DFT results

| formula | space group | case | method | mean distance from B to 2 O neighbours (for the defect's B) [Å] | bond length N-O (at the defect) [Å] |
|---|---|---|---|---|---|
| quartz (silicon dioxide) | P3₂21 | nitrogen–boron complex (N(O)–B(Si)), charge +1, C1 symmetry | RPBE at r²SCAN's lattice | 1.342 | 1.354 |